DFT results

antipolar Pbca-ZrO2 with 6.25% of the host cations replaced by samarium and 1.56% of the oxygen sites left vacant to compensate, fully relaxed Zr30Sm2O63 supercell, one special quasi-random structure by r²SCAN (remark: not checked against measurements) → shortest edge of the pseudocubic cell 5.069 Å, middle edge of the pseudocubic cell 5.134 Å, longest edge of the pseudocubic cell 5.289 Å
vacancy-compensated antipolar Pbca-HfO2 (3.12 cation% Gd, 3.12 cation% Sc, 1.56% of O sites vacant), fully relaxed Hf30GdScO63 supercell, one special quasi-random structure by r²SCAN (remark: not checked against measurements) → shortest edge of the pseudocubic cell 5.026 Å, middle edge of the pseudocubic cell 5.076 Å, longest edge of the pseudocubic cell 5.239 Å